Simulation summary

We ran rev-vdW-DF2//r²SCAN+rVV10 on the reaction Ni* + 2 F* + 2 H(Me2amd)(g) → Ni vacancy + Ni(Me2amd)2(g) + 2 HF(g) (Me2amd = N,N'-dimethylacetamidinate) at a top Ni atom (originally bonded to 5 F) on (110) surface of NiF2 (surface unit cell of 1.20 nm²) (remark: r2SCAN+rVV10 missed its lab check on which materials etch; its electronic state is in doubt) and found that its overall reaction energy per atom removed is 2.87 eV.
We ran RPBE//r²SCAN+rVV10 on the reaction Hf* + 4 F* + CH3COOH(g) → Hf vacancy + HfF3(CH3COO)(g) + HF(g) at a top Hf atom (originally bonded to 6 F; already out on the surface, 6.3 Å from its lattice site) on F-terminated m-HfO2(-111) (18.3 F nm⁻²) (on a reconstructed surface, cell area 1.31 nm²) (remark: r2SCAN+rVV10 missed its lab check on which materials etch; the surface has many rebuilt forms, and lower ones may exist; the surface is metastable, as it has a lower form) and found that its overall reaction energy per atom removed is 1.20 eV.
We ran RPBE//r²SCAN+rVV10 on the reaction Zr* + 4 F* + 2 NMe3(g) → ZrF4(NMe3)2(g) at the added Zr atom (originally bonded to 6 F) on β-ZrF4(100) with one added ZrF4 unit (1.54 nm² cell) (remark: not checked against measurements) and found that its overall reaction energy per atom removed is -1.01 eV.
When the reaction Cd* + 2 F* + HI(g) → Cd vacancy + CdFI(g) + HF(g) at a top Cd atom (originally bonded to 7 F) on CdF2(111) (1.50 nm² cell) is calculated with r²SCAN+rVV10 (remark: this method missed its lab check on which materials etch), the overall reaction energy per atom removed is 3.50 eV.
We ran r²SCAN+rVV10 on the etch reaction LaCl3(s) + 3 C2H6(g) → La(C2H5)3(g) + 3 HCl(g) of crystalline LaCl3 [P63/m] and found that its overall reaction energy per atom removed is 11.68 eV.
We ran RPBE//r²SCAN+rVV10 on the reaction Ga* + 3 F* + SiI4(g) → GaF2I(g) + SiFI3(g) at the added Ga atom (originally bonded to 6 F) on GaF3(01-12) with an extra GaF3 formula unit (surface unit cell of 2.01 nm²) (remark: r2SCAN+rVV10 missed its lab check on which materials etch) and found that its overall reaction energy per atom removed is -0.18 eV.
We ran r²SCAN+rVV10 on the reaction Ca* + 2 F* + Zn(C2H5)2(g) → Ca vacancy + CaF(C2H5)(g) + ZnF(C2H5)(g) at a top Ca atom (originally bonded to 7 F) on (111) surface of CaF2 (surface unit cell of 1.52 nm²) (remark: this method missed its lab check on which materials etch) and found that its overall reaction energy per atom removed is 8.14 eV.
When the reaction Fe* + 2 Cl* + en(g) → Fe vacancy + FeCl2(en)(g) (en = ethylenediamine) at a top Fe atom (originally bonded to 5 Cl) on (10-14) surface of FeCl2 (surface unit cell of 1.50 nm²) is calculated with HSE06-D3(BJ)//r²SCAN+rVV10 (remark: not checked against measurements; includes a rearrangement of the surface; the vacancy's form may be peculiar to r2SCAN+rVV10), the overall reaction energy per atom removed is 1.48 eV.